First-principles data

| Formula | Space group | Functional | Remark | Result |
|---|---|---|---|---|
| orthorhombic RuWHf | Cmcm | DFT (r2SCAN) | - | volume 17.1 Å³/atom |
| Ca2PdAs | Cmcm | DFT (r2SCAN) | - | computed band gap 0.00 eV |
| CuSc3O5 | Pm | DFT (r2SCAN) | - | volume 12.6 Å³/atom |
| delta-Gd2Si2O7 | Pnma | a test of r2SCAN's magnetic order (no splitting calculated) | not an altermagnet, but too close in energy to one to be ranked | mean altermagnetic splitting in HSE06 0.000 eV |